Simulation summary

* gas-phase dissociative electron attachment e⁻ + GeH3(NHtBu) → GeH2(NHtBu) + H⁻: CCSD(T)//ωB97X-D3(BJ) (remark: not checked against measurements) thermochemical threshold energy at 0 K 2.72 eV
* the gas-phase dissociative ionization e⁻ + Zr(SiH3)(NMe2)3 → Zr(NMe2)3⁺ + SiH3 + 2 e⁻: r²SCAN-D4//ωB97X-D3(BJ) (remark: not checked against measurements) thermochemical threshold energy at 0 K 7.84 eV
* gas-phase dissociative ionization e⁻ + GeF(hmds) → Ge(hmds)⁺ + F + 2 e⁻, hmds: bis(trimethylsilyl)amido: r²SCAN-D4//ωB97X-D3(BJ) (remark: not checked against measurements) thermochemical threshold energy at 0 K 11.26 eV
* the gas-phase dissociative ionization e⁻ + MoCl5(thf) → MoCl4(thf)⁺ + Cl + 2 e⁻, thf: tetrahydrofuran: PBE0-D3(BJ)//ωB97X-D3(BJ) (remark: not checked against measurements) thermochemical threshold energy at 0 K 9.78 eV
* gas-phase ion-pair formation e⁻ + LaCl2(OtBu) → LaCl(OtBu)⁺ + Cl⁻ + e⁻: ωB97M-V//ωB97X-D3(BJ) (remark: not checked against measurements) thermochemical threshold energy at 0 K 6.94 eV
* gas-phase dissociative ionization e⁻ + MgCp(SiH3) → MgCp + SiH3⁺ + 2 e⁻: PBE0-D3(BJ)//ωB97X-D3(BJ) (remark: not checked against measurements) thermochemical threshold energy at 0 K 10.76 eV
* gas-phase dissociative ionization e⁻ + LaH(OEt)2 → La(OEt)2⁺ + H + 2 e⁻: r²SCAN-D4//ωB97X-D3(BJ) (remark: not checked against measurements) thermochemical threshold energy at 0 K 7.41 eV
* gas-phase dissociative ionization e⁻ + Co(CO)(NO)(PMe3) → Co(CO)(NO) + PMe3⁺ + 2 e⁻: r²SCAN-D4//ωB97X-D3(BJ) (remark: not checked against measurements) thermochemical threshold energy at 0 K 9.44 eV
* gas-phase ion-pair formation e⁻ + MnCp(C2Me2)(CO) → MnCp(C2Me2)⁻ + CO⁺ + e⁻, C2Me2: 2-butyne: r²SCAN-D4//ωB97X-D3(BJ) (remark: not checked against measurements; a ground state's spin is unsure) thermochemical threshold energy at 0 K 14.77 eV
* the gas-phase dissociative electron attachment e⁻ + Ni(OH)(hfac) → Ni(OH)⁻ + hfac, hfac: hexafluoroacetylacetonato: r²SCAN-D4//ωB97X-D3(BJ) (remark: not checked against measurements; a ground state's spin is unsure) thermochemical threshold energy at 0 K 3.44 eV
* gas-phase dissociative electron attachment e⁻ + YPhCl2 → YPhCl⁻ (rearranged) + Cl: CCSD(T)//ωB97X-D3(BJ) (remark: not checked against measurements) thermochemical threshold energy at 0 K 3.98 eV
* gas-phase ion-pair formation e⁻ + CrO2(OiPr)2 → CrO2(OiPr)⁻ + OiPr⁺ (rearranged) + e⁻: PBE0-D3(BJ)//ωB97X-D3(BJ) (remark: not checked against measurements; the double hybrid and the other functionals disagree) thermochemical threshold energy at 0 K 6.05 eV
* gas-phase ion-pair formation e⁻ + SH(NMe2) → SH⁻ + NMe2⁺ (rearranged) + e⁻: r²SCAN-D4//ωB97X-D3(BJ) (remark: not checked against measurements) thermochemical threshold energy at 0 K 6.05 eV
* gas-phase dissociative electron attachment e⁻ + SbMe2(tBu) → SbMe(tBu) + CH3⁻: CCSD(T)//ωB97X-D3(BJ) (remark: not checked against measurements) thermochemical threshold energy at 0 K 2.46 eV
* the gas-phase dissociative ionization e⁻ + ZrCl(NMe2) → ZrCl + NMe2⁺ (rearranged) + 2 e⁻: ωB97M-V//ωB97X-D3(BJ) (remark: not checked against measurements; a ground state's spin is unsure) thermochemical threshold energy at 0 K 9.72 eV
* gas-phase ion-pair formation e⁻ + HfMe(NMe2)2 → HfMe(NMe2)⁻ + NMe2⁺ (rearranged) + e⁻: ωB97M-V//ωB97X-D3(BJ) (remark: not checked against measurements) thermochemical threshold energy at 0 K 9.43 eV